| Formula | Symmetry | System | Method | Remark | E_form [eV per atom] | measured |
|---|---|---|---|---|---|---|
| rock-salt TiN | Fm-3m | - | DFT-PBEsol | - | -2.19 | formation enthalpy -336 kJ/mol, or -1.74 eV/atom (NaCl type, 298 K) |
| Cs₂Y₂Cd₂Te₅Se | Amm2 | - | PET-OMat-S+D3(BJ) (machine-learned potential) | - | -1.13 | - |
| zinc-blende BeS | F-43m | - | DFT-PBEsol | doubtful: it includes the strain energy of another functional's geometry | -1.11 | formation enthalpy -55.8 kcal/mol (298 K) |
| TiSnSSe₃ | Cm | - | optB86b-vdW | - | -0.76 | - |
| InGaS₃ | R3c | - | PET-OMAD-S (machine-learned potential) | - | -0.55 | - |
| LaCu2Pt3 | Cmmm | - | DFT-PBEsol | - | -0.62 | - |
| PtPd₃Ge₂Si₂ | Pm | - | DFT-PBEsol | - | -0.58 | - |
| GeTiO₃ | - | sheet | DFT-PBE | doubtful: it includes the strain energy of another functional's geometry | -2.26 | - |
| Ti₅NbRu₆ | I4/mmm | - | DFT-r2SCAN | - | -0.76 | - |
| jervisite (NaScSi₂O₆) | - | - | DFT (LDA) | doubtful: it includes the strain energy of another functional's geometry | -3.20 | - |
| Ta3Nb2C5 | Immm | - | DFT-PBEsol | - | -0.66 | - |
| Sn₂SiGe₃N₈ | Pm | - | DFT-r2SCAN | - | -0.11 | - |